Computed values

GGA-PBEsol run on Sc4PdGa3 [#123], neutral Pd antisite on the Sc site (8-fold site), 32-atom supercell finished: density of states within about 0.4 eV of the Fermi level = 0.626 states/eV per atom
HISS run on Sr2Cu3InGe4 [#115], In-site Hg, substituted fraction x = 1/4 finished: density of states within about 0.4 eV of the Fermi level = 0.265 states/eV per atom
SevenNet-0 (machine-learned potential) run on InGaAl5P7 [#160], neutral missing Al atom (site 4 of 5), 42-atom cell, chemical potentials of the pure elements finished: formation energy = 3.66 eV
r2SCAN+SOC run on MgY2S3(100) [#139], slab thickness = 7.6 Å (remark: doubtful) finished: density of states within about 0.2 eV of the Fermi level = 0.358 states/eV per atom
HSE run on ScSbO4(001) [#14], slab thickness = 13.2 Å finished: electron affinity = 4.04 eV
r²SCAN run on InGa2As2Sb [#44] finished: volume = 26.5 Å³ per atom
DFT-LDA run on BaPdZn2(001) [#63], slab thickness = 11.3 Å finished: work function = 3.68 eV
GGA-PBEsol run on YScCSe [P63mc], neutral Y interstitial, 32-atom cell finished: density of states within about 0.4 eV of the Fermi level = 0.267 states/eV per atom
r²SCAN run on Ca3Pd2Ag [P4/mmm], neutral Pd vacancy, 24-atom cell finished: density of states within about 0.4 eV of the Fermi level = 0.416 states/eV per atom
r²SCAN run on C3NH5Br, Br-site I in a sheet, substituted fraction x = 1/4 (remark: doubtful) finished: ionization energy = 6.73 eV
GGA-PBEsol run on MoWPt4 [P6/mmm] finished: volume = 15.1 Å³ per atom
GGA-PBEsol run on La9In3O2 [#164], In-site Sn (site 2 of 2), substituted fraction x = 1/6 finished: substitution energy = -0.66 eV
HSE run on Nb3V2CN4 [#156], Nb-site Bi (site 1 of 3), substituted fraction x = 1/12 finished: substitution energy = 7.95 eV
HSE06+D3(BJ) run on GaAlTe2 [#187] finished: theoretical widest gap near the Fermi level = 1.195 eV, theoretical gap between filled and empty levels = 1.195 eV
GGA-PBEsol run on UO2Cl, nanosheet finished: largest spin moment on one atom = 0.837 μB
r2SCAN+SOC run on Ir3Si(101) [#140], slab thickness = 8.7 Å finished: density of states within about 0.2 eV of the Fermi level = 0.725 states/eV per atom